Computed values

ZnPt2Ni (No. 123) by DFT (r2SCAN) → modulus of rigidity (G) 78.4 GPa, Young's modulus E 210 GPa, ν 0.34, ρ 15.7 g/cm³, bulk modulus 213 GPa, universal anisotropy index A^U 0.94
Co8Ge (I4/mmm) by DFT (r2SCAN) → modulus of rigidity (G) 85.4 GPa, Young's modulus E 223 GPa, ν 0.31, ρ 9.00 g/cm³, bulk modulus 191 GPa, universal anisotropy index A^U 1.5
FeS2O8 (No. 146) by r²SCAN+U → formation enthalpy -1.36 eV/atom
Cu2NiF5 (Cmcm) by r²SCAN+U → Cu 3d orbital occupancy per atom 9.5, occupied Cu 3d band centre relative to E_F -2.89 eV, Ni 3d orbital occupancy per atom 8.1, occupied Ni 3d band centre relative to E_F -4.37 eV, F 2p orbital occupancy per atom 5.7, occupied F 2p band centre relative to E_F -5.89 eV
InPdCa (No. 62) by DFT (r2SCAN) → intraband plasma frequency 4.31 eV, RMS Fermi velocity 6.05 ×10⁵ m/s, figure of merit ρ_0λ 17.0 ×10⁻¹⁶ Ω m², minimum unscreened plasma frequency 3.67 eV, maximum plasma energy ħω_p 5.15 eV, figure of merit ρλ along the optimal transport axis 11.7 ×10⁻¹⁶ Ω m²
NpK2RbO5 (No. 71) by DFT (r2SCAN) → average QTAIM atomic volume of Rb 26.6 Å^3, average QTAIM atomic volume of K 20.1 Å^3, average QTAIM atomic volume of Np 13.0 Å^3, average QTAIM atomic volume of O 16.9 Å^3
GdYS2F2 (P4mm) by hybrid DFT (HSE06) → calculated min. direct gap 2.25 eV
Al2In2Sr3 (No. 12) by DFT (r2SCAN) → volume-normalized absorption cross section of a small nanosphere in water (400–700 nm) 24 μm²/μm³, volume-normalized absorption cross section of a small nanosphere in water (700–1350 nm) 6.1 μm²/μm³
VBeH (Cmcm) by DFT (r2SCAN) → imaginary part of the interband dielectric function at 0.5 eV 66, imaginary part of the interband dielectric function at 0.75 eV 55, imaginary part of the interband dielectric function at 1 eV 41, imaginary part of the interband dielectric function at 1.25 eV 37, imaginary part of the interband dielectric function at 1.5 eV 29, imaginary part of the interband dielectric function at 2 eV 22
MnIBr4 (No. 15) by hybrid DFT (HSE06) → largest absolute integrated magnetization in any Mn atomic sphere 4.33 Bohr magnetons, largest absolute integrated magnetization in any I atomic sphere 0.18 Bohr magnetons
MgSc2Y (No. 123) by DFT (r2SCAN) → nearest-neighbour Sc–Mg distance 3.16 angstrom, nearest-neighbour Y–Sc distance 3.40 angstrom
Ir6FeCr (No. 123) by DFT (r2SCAN) → C11 481 GPa, C12 220 GPa, C13 218 GPa, C33 482 GPa, C44 230 GPa, C66 243 GPa
PdRhY2 (No. 225) by DFT (r2SCAN) → reflectivity for light of wavelength 450 nm 36 %, reflectivity for light of wavelength 550 nm 45 %, reflectivity for light of wavelength 633 nm 54 %, reflectivity for light of wavelength 650 nm 55 %
Al3Ag4MgY2 (No. 115) by DFT (r2SCAN) → Y 4d orbital occupancy per atom 2.1, occupied Y 4d band centre relative to E_F -1.82 eV, Ag 4d orbital occupancy per atom 9.7, occupied Ag 4d band centre relative to E_F -5.55 eV, Al 3p orbital occupancy per atom 2.7, occupied Al 3p band centre relative to E_F -2.47 eV
C12H9EuN2O8 (Cc) by r²SCAN+rVV10 → energy separation between the spin-up and spin-down valence band maxima 0.01 eV, conduction band edge splitting ΔE_c between spin channels 2.40 eV
PdCaP (No. 187) by DFT (r2SCAN) → imaginary part of the interband dielectric function at 3 eV 6.6, imaginary part of the interband dielectric function at 5 eV 6.4
Au3IrBa7 (No. 8) by DFT (r2SCAN) → nearest-neighbour Ba–Ir distance 2.91 angstrom, nearest-neighbour Ba–Au distance 3.24 angstrom
SnRb2Br2Cl4 (No. 139) by r²SCAN+rVV10 → electron effective mass m* 0.44 m₀
Al2O3 (No. 148) by r²SCAN shifted to the HSE06 gap → refractive index n (λ → ∞) 1.69, electronic contribution to the dielectric constant 2.85, RI at 589 nm 1.70, double refraction at long wavelengths 0.018, birefringence at a wavelength of 589 nm 0.019, ν_d 91 [observed: Al2O3 (corundum, R-3c): size of the birefringence = 0.008 (ruby and sapphire varieties); Al2O3 (phase not stated): refractive index = 1.755 (at 1030 nm), electronic permittivity = 3.1 (from n squared)]
full-Heusler Fe2NbAl (Fm-3m), 57Fe Mössbauer spectrum by DFT (r2SCAN) → chemical isomer shift of Fe relative to metallic α-iron 0.02 mm/s, iron quadrupole splitting Δ 0.00 mm/s
Ni4Nb5As4 (No. 87) by DFT (r2SCAN) → As 4p orbital occupancy per atom 3.6, occupied As 4p band centre relative to E_F -5.32 eV
ZnIr2Sr2 (No. 71) by DFT (r2SCAN) → ρλ figure of merit along the worst transport axis 45.9 ×10⁻¹⁶ Ω m², current spin polarisation P -14 %
Pd3MgH (No. 221) by DFT (r2SCAN) → intraband plasma frequency 5.18 eV, RMS Fermi velocity 4.30 ×10⁵ m/s, figure of merit ρ_0λ 9.76 ×10⁻¹⁶ Ω m²
CrNi3Sb4 (P-3m1) by DFT (r2SCAN) → net magnetization 0.46 μ_B/atom